Calculated properties

| formula | symmetry | case | method | remark | result |
|---|---|---|---|---|---|
| vapor-phase ligand metathesis of TiI4 with BCl3 giving TiClI3 and BCl2I | - | - | PBE0-D3(BJ)//ωB97X-D3(BJ) | not checked against measurements | relative enthalpy ΔH of the singlet TS in step 1 of 2 at 298 K (separated reactants as zero) 29.1 kJ mol⁻¹ |
| Hf0.5Zr0.5O2 (Pca2₁) doped with Ce at 6.25% of the cation sublattice | - | biaxially strained (+2%) (111) film, single Hf15Zr15Ce2O64 SQS, coherent polarization reversal by exchange of the polar and nonpolar spacer layers | r²SCAN+rVV10 | another path to the same state is lower | cell volume per cation at the saddle point 36.43 Å^3; computed band gap (at the transition state) 2.45 eV |
| amorphous InGaZnO4 of low density (4.75 g/cm³) | - | O atom (bonded to 1 Ga and 2 Zn; 2.81 Å from the defect) at an O vacancy (charge 0; the missing O was bonded to 2 Ga and 1 Zn; nearest metals Ga at 2.1 Å, Ga at 2.4 Å, Zn at 2.6 Å, In at 3.6 Å and In at 3.6 Å) | DFT (r2SCAN) | not checked against measurements; a learned potential made the glass; with the core hole its sign may differ | initial-state contribution to the O 1s binding energy shift from the average over O atoms in the defect-free film -0.22 eV; initial-state O 1s core-level binding energy shift relative to the same atom in the defect-free structure 0.03 eV |
| amorphous Si3N4 with 4.3 NH2 and 4.3 NH per 100 Å² of surface | - | reaction N-H* + Ru(EtCp)(dmpd) → N-Ru(dmpd)* + EtCpH (Ru(EtCp)(dmpd) = (2,4-dimethylpentadienyl)(ethylcyclopentadienyl)ruthenium), A = 1.16 nm² per cell | HSE06-D3(BJ)//r²SCAN+rVV10 | r2SCAN+rVV10 missed its lab check on barriers; crowded by its periodic images; its edge-sharing tetrahedra may be unusually reactive; one patch of a glass that a learned potential made; the slab has a lower form | activation energy from the adsorbed state 2.28 eV; apparent activation energy relative to the separated reactants 1.19 eV |
| α-cristobalite SiO2(101) with 4.9 single silanols per nm² | - | band of the O-H stretch of hydrogen-bonded OH bonded to Si (the higher in wavenumber of 2 such; one mode per cell) at the reacting site after the step O-SiH2I* + H2O → O-SiH2(OH)* + HI (earlier: SiH2I2 binds at O-H and loses I as HI), 1.6 nm² cell | DFT (PBEsol) | the product may have lower forms | average interatomic distance in the bonds that stretch 0.992 Å |
| amorphous Ta2O5 with 4.7 OH per nm² | - | reaction C5H7O2* + H2O → Hacac + OH* at a full inhibitor layer of acetylacetone (enol) (bound by Hacac + OH* → C5H7O2* + H2O; 3.1 per nm²), 1.27 nm² cell, gas at 10 Pa | transition-state theory on optB88-vdW//r²SCAN+rVV10 | r2SCAN+rVV10 missed its lab check on layers' densities and losses; one patch of a glass that a learned potential made; the slab has a lower form; the top comes before the co-reactant splits; with estimated vibrations | Arrhenius activation energy of the reaction from the adsorbed state at 250 °C 0.46 eV; log10 of the surface reaction rate constant relative to the adsorbed state, k in s⁻¹, T = 250 °C 7.6; log10 of the back-reaction rate constant in s⁻¹ at 250 °C 9.8; log10 of the probability of reaction per gas-surface collision at 250 °C -8.0 |
| HfZrO4 (hafnium zirconate) | Cmmm | aluminum interstitial | DFT (r2SCAN) | this charge state isn't settled | Q_Bader(Al), q = +3 2.58 e; Q_Bader(Al), q = 0 2.58 e |
| S at the Mo(110)/TiN(001) coincidence interface | - | 0.84 nm² of interface per solute atom, surface cell ratio 12:10, relative rotation 26.2°, residual TiN strain -1.9% / -4.1% | DFT (r2SCAN) | this method missed its lab check; an idealized interface, with no sites tried inside the TiN; the fracture surfaces are metastable | Rice-Wang strengthening energy per solute atom (positive = strengthening, negative = embrittling), solute remaining on the TiN surface 0.96 eV; change in ideal work of separation per unit area on solute segregation, solute remaining on the TiN surface 0.18 J/m2 |
| Ti(CH2)Cl3 adsorbed on C49 TiSi2(021) with Si termination (a < c < b setting) | - | - | rev-vdW-DF2 | this method missed its lab check | formation energy (reference phases: Ti(s), CH4(g), HCl(g), H2(g)) -4.18 eV |
| reaction of the HF2⁻ ion with GeH(SiH3)2-H (a cluster model of SiGe) in water that breaks the Ge-H bond | - | 3 additional explicit water molecules, 1 M etchant, direct pathway without adduct formation | PBE0-D3(BJ)/SMD//B3LYP-D4 | this method missed its lab check; ωB97M-V's barriers for Ge and SiGe are far above those from measured etch rates | Gibbs free energy barrier at 25 °C (largest rise from the reactants or any preceding minimum) 136.6 kJ mol⁻¹; log10 of the per-bond transition state theory rate in s⁻¹ at 25 °C in 1 M etchant -11.1 |
| one K atom on free-standing pristine monolayer 1H-WS2 | - | at the transition state for passing through | r²SCAN+rVV10 | - | vertical distance from the sheet midplane 0.00 Å; electrons lost by K according to Bader charge analysis 0.57 e; atomic moment of potassium by Hirshfeld analysis 0.05 μB; total spin magnetic moment 1 μB; nearest-neighbour K–W distance 2.26 Å; nearest-neighbour K–S distance 2.54 Å |
| reaction of ZnCl2 with HCOOH to form Zn(HCOO)Cl and HCl in the gas phase | - | - | ωB97M-V//ωB97X-D3(BJ) | this method missed its lab check on activation energies; the saddle lies below the separated products | enthalpy barrier at 298 K with respect to the free reactants on the singlet potential energy surface 7.7 kJ mol⁻¹ |
| iridium cluster (n = 4) on a monolayer WSe2 support | - | prior to any reaction with the substrate | r²SCAN+rVV10 | this method missed its lab check | energy of the heaped or upright form less the flat-lying form -0.71 eV |
| H2Se on an amorphous HfO2 film surface with [OH] = 6.7 nm⁻² | - | undissociated, 0.84 molecules/nm² | HSE06-D3//r²SCAN+rVV10 | not checked against measurements; one small patch, and a learned potential made the glass | adsorption energy, defined as E(adsorbate/surface) − E(surface) − E(free adsorbate) -0.74 eV |
| gas-phase dissociative ionization e⁻ + InMe2F → InMe2 + F⁺ + 2 e⁻ | - | - | PBE0-D3(BJ)//ωB97X-D3(BJ) | not checked against measurements | thermodynamic energy threshold E_thr at 0 K 22.49 eV |
| amorphous oxide with a metal composition of In:Ga:Zn = 1:2:1 | - | Zn atom (neighbours O at 1.91, 1.95 and 2.00 Å; H at 1.70 Å; nearest metal Ga at 2.85 Å; 1.7 Å from the defect) at an O vacancy holding one H (charge +1; as H on metal; the missing O was bonded to 1 Ga and 3 Zn; nearest metals Zn at 1.7 Å, Zn at 1.9 Å, Zn at 2.1 Å, Ga at 2.7 Å and In at 3.5 Å) | DFT (r2SCAN) | not checked against measurements; a learned potential made the glass; without the cell's charged background, about 0.2 eV higher per unit of positive charge; with the core hole its sign may differ | initial-state contribution to the Zn 1s binding energy shift from the average over Zn atoms in the defect-free film 0.63 eV; initial-state Zn 1s core-level binding energy shift relative to the same atom in the defect-free structure 0.87 eV |
| anatase titanium(IV) oxide | - | titanium-site bismuth, charge +1, atom: Ti with 6 O at 1.92 to 2.00 Å, 4.9 Å from the defect | DFT (r2SCAN) | - | net Bader charge on Ti in the ground state 2.33 e; Δq_Bader(Ti) relative to the pristine bulk 0.00 e |
| gaseous 2-butyne | - | C atom (bonded to 2 C; one of 2 alike), gas phase, single molecule | RPBE ΔSCF on r²SCAN+rVV10 geometries | - | C 1s ionization potential (IP, relative to vacuum, aligned to one experimental line) 290.00 eV; C 1s chemical shift referenced to the carbon atom bonded to 4 H in the free CH4 molecule -0.84 eV |
| Na_i in Si-rich a-SiN:H with 13 at.% H | - | charge q = +1, EF − E_VBM = Eg/2, mean of the per-cell minimum-energy sites | r²SCAN+rVV10 on r²SCAN geometries | not checked against measurements; the glass is a bond-switching model | E_sol (ref. bulk Na) -0.93 eV; incorporation energy relative to an isolated Na atom -2.06 eV |
| vapor-phase elimination of atomic Cl from Hf(CF3)Cl3 to give Hf(CF3)Cl2 | - | - | B2GP-PLYP-D3(BJ)//ωB97X-D3(BJ) | not checked against measurements | BDE at 0 K 5.44 eV |
| the reaction CHCCHCHCHO* → CHCCHCHCO* + H* on Mo(110) | - | - | RPBE//rev-vdW-DF2 | not checked against measurements | reaction energy for separately adsorbed reactants and products -0.61 eV |
| two-atom system of uncharged Pd and Re in free space | - | lowest-energy state found, classical scattering from the repulsive branch, as a function of c.m. collision energy | scalar-relativistic r²SCAN | not checked against measurements | diffusion cross-section Q⁽¹⁾ at E = 100 eV 4.94 Å²; diffusion cross-section Q⁽¹⁾ at E = 300 eV 3.33 Å²; diffusion cross-section Q⁽¹⁾ at E = 1000 eV 1.99 Å²; diffusion cross-section Q⁽¹⁾ at E = 3000 eV 1.13 Å² |
| B4 zinc monoxide | - | pair made of oxygen-site sulfur and a zinc vacancy defect, charge 0, atom: S with 1 O at 1.76 Å and 2 Zn at 2.36 Å, part of the defect | DFT (r2SCAN) | - | net Bader charge on S in the ground state -0.04 e |
| TS1 for cleavage of the Si–N bond of Si(NHSiH3)(OH)2–NHSiH3 (silicon nitride cluster model) by aqueous H3PO4 | - | 3 further explicit waters, etchant at 1 mol/L, associative path; at this point: Si-O forms | ωB97M-V/SMD//B3LYP-D4 | - | Si–N(leaving group) Wiberg bond index 0.52; intrinsic atomic orbital partial charge on the central silicon atom 1.85 e; leaving N atom charge (IAO) -0.94 e; Wiberg bond order of the Si–O bond being formed 0.09 |
| SiIN(CH3)2 adsorbed on Si-terminated Mo3Si(110) | - | - | rev-vdW-DF2 | - | net QTAIM charge on the adsorbate -0.17 e; Δφ on adsorption at 1.35 nm² per adsorbate -0.15 eV; top harmonic vibrational frequency of the adsorbed species 3024 cm-1 |
| the gas-phase reaction Al(N(CH3)2)2(dmap) → Al(CH3N(CH3)CH2CH(CH2)O)(N(CH3)2) + HN(CH3)2 | - | dmap: 1-dimethylamino-2-propoxide | CCSD(T)//PBE0-D3(BJ) | the same calculation in ωB97M-V missed its lab check on main-group barriers | enthalpy barrier at 298 K for one step 216.7 kJ mol⁻¹ |
| surface step CHCHCCHC* + O* → CCHCCHC* + OH* on the (111) face of rhodium | - | - | rev-vdW-DF2 | - | C-H bond length in the transition state (breaking bond) 1.43 Å; transition-state H–O distance for the bond being formed 1.20 Å; ν_imag of the transition state (magnitude, slab frozen) 1491 cm-1; q_ads(TS), net Bader charge -1.24 e; ZPE difference between transition state and initial state -0.15 eV |
| hydrogen-terminated germanium (100)-(2×1) with one hydrogen atom at each end of every dimer | - | band of the Ge-H stretch of GeH bonded to three Ge (4 modes per cell) at the reacting site after the step Ge-H* + Hf(NEtMe)4 → Ge-Hf(NEtMe)3* + HNEtMe, in-plane cell area of 1.3 nm² | r²SCAN+rVV10 | the product may have lower forms | min. harmonic freq. in the band 2022 cm-1; harmonic vibrational frequency of the band's highest mode 2054 cm-1 |
| intralayer Cu interstitial in free-standing monolayer 2H-MoTe2 | - | - | r²SCAN+rVV10 | such values missed their lab check | (+/0) CTL above the VBM 0.41 eV; (+/0) CTL below the CBM 0.76 eV; Fermi-level position of the +1/0 charge-state transition, with the vacuum level as zero -4.66 eV; (0/−) CTL above the VBM 0.99 eV; (0/−) CTL below the CBM 0.18 eV; Fermi-level position of the 0/-1 charge-state transition, with the vacuum level as zero -4.08 eV |
| Cl substituting for one Si atom at a depth of 2.1 Å in Sc-terminated ScSi(010) | - | axes c < a < b | r²SCAN+rVV10 on rescaled rev-vdW-DF2 geometries | the same calculation in rev-vdW-DF2 missed its lab check on pure metals; run without spin, though it may be magnetic | E_sub (Cl from HCl(g) − ½H2(g), Si to Si(s)) 0.67 eV |
| GaAs (gallium monoarsenide) | F-43m | coherent twin interface on the (111) plane, twinned by rotation, not reflection, normal strain −3%, stress held constant and its work counted, boundary recurring every 35 Å | DFT (r2SCAN) | not checked against measurements | computed band gap of the unfaulted crystal 0.970 eV |
| lone Zn atom on a substrate-free pristine 1T-ZrS2 single layer | - | at the top of the penetration barrier | r²SCAN+rVV10 | - | vertical distance from the sheet midplane 0.03 Å; electrons lost by Zn according to Bader charge analysis 0.68 e; nearest-neighbour Zn–S distance 2.16 Å; nearest-neighbour Zn–Zr distance 2.56 Å; deformation energy of the sheet 3.66 eV |